Compound	Symmetry	Theory	Electron band mass [m₀]
Cu2CdGeSe4	Pc, #7	r2SCAN meta-GGA	0.06
Pt2ZrO6	P-31m, #162	r2SCAN meta-GGA	1.00